At the DFT-HSE06 level, Bi2 Nb1 Ta1 Ti2 [P21/m] (superlattice with a 2 + 2 repeat) shows a calculated band gap of 0.00 eV.
According to DFT-PBEsol, Mo2 Nb1 [P-3m1] has a volume of 16.0 Å³/atom.
According to DFT-PBEsol, Ti4GaCuZn6 [P2/c] (2 + 2 superlattice) has a DOS within ~0.4 eV of EF of 0.759 states/eV per atom, a spin polarization near EF of -16.14 % and a maximum spin magnetic moment on a single atom of 0.944 μB.
According to MACE-MPA-0 (machine-learned potential), Ni4 Ta1 Zn1 [F-43m] has an enthalpy of formation of -0.24 eV/atom.
According to PET-OMat-S (machine-learned potential), MoSi2-type Au2Al has a volume of 16.7 Å³/atom.
According to DFT-HSE06, Li1 Na1 S4 Sc2 [P3m1] (superlattice with a 3 + 3 repeat) has a median optical transition energy of 6.515 eV.
According to DFT-r2SCAN, Pd3 Zn1 [P63/mmc] has a DOS within ~0.4 eV of EF of 0.818 states/eV per atom.
According to BLYP, Hf4In [Immm] has a calculated band gap of 0.00 eV.
According to DFT-r2SCAN, Cu1 Ni1 [P-3m1] (superlattice with a 2 + 2 repeat) has a total magnetic moment per atom of 0.28 Bohr magnetons per atom.
According to MACE-MPA-0 (machine-learned potential), Ti6SnPb [P-3] (3 + 3 superlattice) has an enthalpy of formation of -0.20 eV/atom.
At the DFT (LDA) level, Au1 Cu1 In1 Zr3 [P4/mmm] (superlattice with a 1 + 1 repeat) shows a DOS within ~0.4 eV of EF of 0.937 states/eV per atom.
According to DFT-r2SCAN, Li1 Nb1 Pb1 Ru1 [F-43m] has a volume of 16.3 Å³/atom.
At the DFT-PBEsol level, Ge1 Ni1 Zr1 [Pnma] shows an enthalpy of formation of -0.87 eV/atom.
According to DFT-r2SCAN, C15 LaAl2 has an enthalpy of formation of -0.55 eV/atom. Measurements on it find a formation enthalpy of -0.522 eV/atom (298 K).
According to r2SCAN+SOC, Al1 In1 Pt1 [P4/nmm] (superlattice with a 1 + 1 repeat) has an enthalpy of formation of -0.76 eV/atom.
At the DFT (LDA) level, NbCoSi [F-43m] shows an enthalpy of formation of -0.74 eV/atom.